Calculated properties

fluorinated monoclinic HfO2(-111), with 18.3 F per nm², Cl atom (bonded to Ta; Cl-Ta 2.29 Å; one of 2 alike) of intact adsorbed TaCl5, coverage 0.76 per nm²; r2SCAN+rVV10 (remark: the surface is metastable, as it has a lower form; partly dissociated, with a bond stretched by over 18%; a bond of the surface opens); vertical position with respect to the top non-H surface atom prior to adsorption: 2.0 angstrom
bare a-Al2O3, Cl atom (bonded to Ti; Cl-Ti 2.23 Å) of intact adsorbed TiCl4, 0.90 nm⁻² coverage; r2SCAN+rVV10 (remark: one small patch, and a learned potential made the glass; at best metastable, as a reacted form is lower); vertical position with respect to the top non-H surface atom prior to adsorption: 3.6 angstrom